First-principles data

Na3TeH (No. 194), selenium replacing tellurium, 1 out of 6
functional: mBJ
computed widest DOS gap near the Fermi level E_F: 4.247 eV
computed electronic gap between occupied and empty levels: 4.247 eV

B4N3P (No. 38)
functional: MS-B86bl
computed widest DOS gap near the Fermi level E_F: 0.684 eV
computed electronic gap between occupied and empty levels: 0.684 eV

MgHg2ZnS4 (No. 160)
functional: HISS
computed widest DOS gap near the Fermi level E_F: 1.986 eV
computed electronic gap between occupied and empty levels: 1.986 eV

Pb7S2Se3Te2 (No. 2), neutral lithium in an interstitial position, 28 atoms/cell
functional: optB88-vdW
computed widest DOS gap near the Fermi level E_F: 0.528 eV
computed electronic gap between occupied and empty levels: 0.000 eV